First-principles data

[ωB97M-V//ωB97X-D3(BJ)] gas-phase ion-pair formation e⁻ + Ru(Me-amd)(CO)2 → Ru(Me-amd)(CO)⁻ + CO⁺ + e⁻, Me-amd: N,N'-dimethylacetamidinato (remark: not checked against measurements): thermochemical threshold at 0 K = 15.43 eV